Computed values

We ran DFT (r2SCAN) on a neutral C vacancy (next to 4 Ge) in GeSiC2 (P3m1) (32-atom cell) (remark: doubtful) and found that its net spin moment of the cell is 0.438 μB and its largest spin moment on one atom is 0.083 μB.
When a 2D sheet of ordered Mo0.5W0.5Se2 is calculated with GFN1-xTB (tight binding) (remark: doubtful: the cell and its end members may not have kept one structure), the energy of mixing from MoSe2 and WSe2 as such sheets is -0.084 meV/atom.
We ran DFT (r2SCAN) on Pt3NiSi4 (#8) and found that its density of states within about 0.4 eV of the Fermi level is 0.228 states/eV per atom.
When a neutral S-on-Se antisite in ZrSSe (P3m1) (27-atom cell, from the pure elements) is calculated with PW91 (remark: doubtful: it includes the strain energy of another functional's geometry), the formation energy is -0.36 eV.
We ran PET-OMat-S+D3(BJ) (machine-learned potential) on 3R-MoSe2 (R3m) and found that its volume is 19.7 Å³ per atom.
When a (010)-oriented ordered Al0.5Ga0.5As surface (#8) (9.9-Å-thick slab) is calculated with DFT (LDA), the surface energy is 0.77 J/m².
We ran DFT-PBE on a (10-11)-oriented CaAl2Si2-type BaCd2As2 surface (#164) (3.5-Å-thick slab) and found that its mean distance to the nearest neighbour is 2.809 Å, its distance between the film's outermost nuclei is 1.340 Å and its shortest distance between two atoms is 2.685 Å.
We ran DFT (LDA) on a neutral Cu vacancy (site 2 of 3) in CdCu3S4 (P3m1) (32-atom cell) and found that its density of states within about 0.4 eV of the Fermi level is 0.667 states/eV per atom.
We ran DFT (LDA) on the (100) surface of Sr2Pt2Cd (Immm) (6.8 Å film) (remark: doubtful: it includes the strain energy of another functional's geometry) and found that its surface energy is 0.98 J/m².
We ran EAM (force field) on CoCu (#12) and found that its bulk modulus is 140 GPa.
We ran DFT-PBEsol on Zn6SeTe5 (#156) and found that its lattice constant a is 4.235 Å and its lattice constant c is 20.89 Å.
We ran DFT (r2SCAN) on a (110)-oriented BaSrBiCl surface (#123) (9.9-Å-thick slab) and found that its electron affinity is 2.50 eV.